We ran r2SCAN+rVV10 on monoclinic Sr6As3P (#14) and found that its elastic constant (C46) is -0.3 GPa.
We ran HSE on orthorhombic KRb4Br5 (#71) and found that its computed least direct gap is 5.54 eV, its computed band gap with spin-orbit coupling is 5.37 eV and its computed least direct gap with spin-orbit coupling is 5.37 eV.
We ran r²SCAN on rhombohedral AmBe2K2F8 (#166) and found that its magnetisation is 0.47 T.
When hexagonal CuPt2Mg3Y3 (#189) is calculated with r²SCAN, the states at Fermi level with spin-orbit coupling is 0.73 per eV per atom and the cohesive energy with spin-orbit coupling is 4.25 eV/atom.
When trigonal Al2InGe2 (#164) is calculated with r²SCAN, the mean Bader charge (In) is 0.56 e, the mean Bader charge (Al) is 1.63 e and the mean Bader charge (Ge) is -1.92 e.
We ran r2SCAN+rVV10 on orthorhombic AuSiTe (#62) and found that its formation energy is 0.0 eV/atom.
We ran r²SCAN on tetragonal AlZn3Pt2Li2 (#115) and found that its wavelength (dip in reflectance) is 390 nm and its reflectance (dip in reflectance) is 32 %.
We ran r²SCAN on DyNiGe3 (Cmmm) and found that its volume is 18 Å³/atom.